Computed values

compound; system; theory; remark; result
Ti on the Al site at the coincidence interface between RuAl(110) and Si-terminated 3C-SiC(111); areal solute density 1/1.64 nm⁻², commensurate 13:20 surface cells, θ = 16.1°, ε(SiC) = 0.8%, -1.3%; PBEsol; "not checked against measurements; an idealized interface, with no sites tried inside the SiC"; ΔE_seg for the lowest-energy segregation site, bulk RuAl substitutional reference (negative = attractive) -0.04 eV
pristine NiAl (110) facet; "C atom (bonded to H and 2 C; one of 5 alike) of intact adsorbed phenol, adsorbate coverage of 1.08 per nm²"; PBEsol ΔSCF on r2SCAN+rVV10 geometries; not checked against measurements; core-level C 1s binding-energy shift (relative to C bonded to H and 2 C in gaseous phenol, a mean over 5 such atoms, after adding the adsorbate-free surface's work function) -0.86 eV
amorphous In-Ga-Zn oxide (In:Ga:Zn = 4:1:1); "O atom (neighbours In at 2.19 Å (which has 5 O), In at 2.25 Å (5 O), In at 2.29 Å (5 O), In at 2.32 Å (6 O); 1.68 Å from the defect) at an O vacancy (charge +2; the missing O was bonded to 4 In; nearest metals In at 2.0 Å, In at 2.3 Å, In at 2.5 Å, In at 2.6 Å and In at 3.1 Å)"; LAK with a full core hole on r2SCAN geometries; "such values missed their lab check; a learned potential made the glass; includes a lasting rearrangement of the glass"; "O K-edge XAS onset shift vs. the same atom in the defect-free structure -0.43 eV; change in oxygen K-edge X-ray absorption centroid energy from that of the same atom without the defect -0.59 eV"
H-covered InN(0001); reaction AlCH3(g) → AlCH3* (adsorption of a growth species), H on three top atoms in four, 1.30 nm² cell; r2SCAN+rVV10; not checked against measurements; adsorption energy E(surface + adsorbate) − E(surface) − E(free adsorbate) -3.19 eV